DFT results

- Na2ZnO2 (Ibam): GGA-PBE formation enthalpy -1.36 eV atom⁻¹ [experimental value: Na2ZnO2 (phase not stated): formation enthalpy = -188 kcal/mol, or -1.63 eV/atom (298 K)]
- ScGaN2 (Pmc21): PET-OMat-S (machine-learned potential) mean atomic volume 13.1 Å^3/atom
- CuGaSeTe (P3m1): PBE+D3(BJ) ρ 5.853 g/cm³, nearest-neighbor distance averaged over all atoms 2.459 Å, lattice constant a 4.077 Å, c-axis lattice parameter 13.40 Å, ⟨dNN⟩ (Cu site, 4-fold coordination) 2.405 Å
- CrMo₃N₄ (P6̄m2), under biaxial strain of +0.8% in the (0001) plane: GGA-PBEsol mean atomic volume 9.4 Å^3/atom
- Al₉MnWZn (P6̄m2): GGA-PBE ρ 4.701 g/cm³, nearest-neighbor distance averaged over all atoms 2.640 Å, lattice constant a 8.771 Å, c-axis lattice parameter 2.900 Å, ⟨dNN⟩ (W site, 11-fold coordination) 2.748 Å
- In2SbBi (R3m), +1.6% biaxial strain in the (0001) plane: DFT-LDA E_strain 3.762 meV atom⁻¹, direction-averaged in-plane stress σip (positive for tension) 1.252 GPa
- CaCl₆Mg₂, two-dimensional crystal: PW91 conduction band minimum below the vacuum level 2.67 eV
- O₆RuSr₂Ti (P4/mmm), under biaxial strain of +2.4% in the (001) plane: GGA-PBEsol N(E) within ~0.2 eV of EF 0.413 states/eV per atom, E_strain 15.40 meV atom⁻¹, direction-averaged in-plane stress σip (positive for tension) 8.595 GPa